Computed values

r²SCAN + Boltzmann transport with electron-phonon scattering predicts that CaAu (space group Cmcm) (axes a < c < b) (remark: this method missed its lab check on Hall coefficients for a constant mean free path) has an ordinary RH (B ∥ a, B → 0, 295 K) of -0.983 ×10⁻¹⁰ m³/C, an ordinary RH (B ∥ b, B → 0, 295 K) of 0.381 ×10⁻¹⁰ m³/C, an ordinary part of the weak-field Hall coefficient at 295 K for H//c (RH < 0 if electron-like) of 0.638 ×10⁻¹⁰ m³/C and a low-field ordinary Hall constant at 295 K, averaged over field directions (positive if hole-like) of 0.012 ×10⁻¹⁰ m³/C.

r²SCAN + spin-orbit coupling + Boltzmann transport with a constant mean free path gives YPdGe (space group #44) (r2SCAN structure, axes a < c < b) (remark: the same calculation in r2SCAN missed its lab check; so anisotropic that a polycrystal's value can lie far from the mean) an ordinary RH (B ∥ a, B → 0, 295 K) of 0.488 ×10⁻¹⁰ m³/C, an ordinary RH (B ∥ b, B → 0, 295 K) of 6.87 ×10⁻¹⁰ m³/C, an ordinary part of the weak-field Hall coefficient at 295 K for H//c (RH < 0 if electron-like) of 6.72 ×10⁻¹⁰ m³/C and a low-field ordinary Hall constant at 295 K, averaged over field directions (positive if hole-like) of 4.69 ×10⁻¹⁰ m³/C.

r²SCAN + Boltzmann transport with a constant mean free path predicts that PdPb2 (space group #140) (r2SCAN structure) (remark: this method missed its lab check; a component's sign depends on the scattering that is assumed; the bands' parts of the mean Hall coefficient nearly cancel, so unequal scattering could change even its sign) has an ordinary RH (B ∥ a, B → 0, 295 K) of -0.864 ×10⁻¹⁰ m³/C, an ordinary part of the weak-field Hall coefficient at 295 K for H//c (RH < 0 if electron-like) of -2.40 ×10⁻¹⁰ m³/C and a low-field ordinary Hall constant at 295 K, averaged over field directions (positive if hole-like) of -1.38 ×10⁻¹⁰ m³/C.

r²SCAN + spin-orbit coupling + Boltzmann transport with a constant relaxation time predicts that YAl (space group Pm-3m) (r2SCAN structure) (remark: the same calculation in r2SCAN missed its lab check on Hall coefficients for a constant mean free path) has an ordinary RH at 295 K (low-field limit, negative if electron-like) of -7.17 ×10⁻¹⁰ m³/C.